Simulation summary

one copper atom incorporated on the tantalum sublattice of TaSi2 at 1.2 Å below the silicon-terminated (10-12) face was studied in rev-vdW-DF2, where its shortest Cu–Ta distance equals 3.00 Å.